{"formula": "InGaZnO4 in a low-density amorphous state at 5.24 g/cm³", "case": "24 Zn atoms, defect-free, melt-quenched sample 4", "xc": "r2SCAN with semicore states", "remark": "such values missed their lab check; a learned potential made the glass", "average magnitude of the ⁶⁷Zn quadrupole coupling constant C_Q over all Zn atoms [MHz]": 25.4, "mean abs(C_Q) of ⁶⁷Zn (21 sites, Zn–O CN = 4) [MHz]": 22.5}
{"formula": "cleavage of the Si-Si bond in the silicon model cluster SiH(SiH3)2-SiH3 by HF assisted by a second HF in water", "case": "3 extra explicit H2O, [preassociated etchant] = 1 M, associative mechanism", "xc": "ωB97M-V/SMD//B3LYP-D4", "remark": "this method missed its lab check", "ΔE_elec of the reactant complex vs. separated reactants [kJ mol⁻¹]": -21.9, "electronic energy of the first saddle point (Si–F bond making with 2 H transfers) relative to the separated-reactant asymptote [kJ mol⁻¹]": 67.5, "ΔE_elec of the intermediate (adduct) vs. separated reactants [kJ mol⁻¹]": 51.1, "electronic energy of the second transition state relative to the separated reactants (Si-Si breaks and H transfer) [kJ/mol]": 84.1, "electronic energy of the exit-channel complex relative to the separated-reactant asymptote [kJ mol⁻¹]": -85.0}